Si(001)-2×1 with all other surface sites capped by H, band of the bend of SiH bonded to Ge and two Si (2 modes per cell) at the reacting site after the step Si2H6(g) → Si2H5* + H* (at the two atoms of one dimer (bare Si and bare Ge)), 2.4 nm² cell by rev-vdW-DF2 (remark: the product may have lower forms) => intensity-weighted mean harmonic frequency 593 cm⁻¹
beta-silicon nitride [P63/m, #176], Ti on the Si site complexed with H in an interstitial position, charge 0, Cs symmetry, local vibrational mode: the 2nd highest of 3, a bend or wag of H across its bond to N by RPBE at r2SCAN's lattice (remark: may lie within the host's longitudinal optical band) => harmonic vibrational wavenumber 1118 cm⁻¹
α-cristobalite SiO2(101) with 4.9 single silanols per nm², band of the C-H stretch of CH bonded to two C (5 modes per cell) at the reacting site after the step O-H* + SiPh(OMe)3 → O-SiPh(OMe)2* + MeOH, 1.6 nm² cell by rev-vdW-DF2 (remark: such values missed their lab check in r2SCAN+rVV10; the product may have lower forms) => intensity-weighted mean harmonic frequency 3084 cm⁻¹
monoclinic hafnium oxide [P21/c, #14], N in an interstitial position complexed with N in an interstitial position, charge +4, Ci symmetry, local vibrational mode: the 3rd highest of 5, shared by the defect's N and N by r²SCAN (remark: its lab check passed, but had no case like this) => harmonic vibrational wavenumber 888 cm⁻¹, harmonic wavenumber ν̃ with both of the defect's nitrogen-14 atoms replaced by nitrogen-15 865 cm⁻¹
hydroxyl-terminated α-Al2O3(0001) (15.3 μ-OH/nm²), band of the bend of OH bonded to two Al (the highest in wavenumber of 4 such; 6 modes per cell) at the reacting site before the step O-H* + O-MoF5* → (O)2MoF4* + HF (earlier: MoF6 binds at O-H and loses F as HF), 1.4 nm² cell by rev-vdW-DF2 (remark: such values missed their lab check in r2SCAN+rVV10) => intensity-weighted mean harmonic frequency 932 cm⁻¹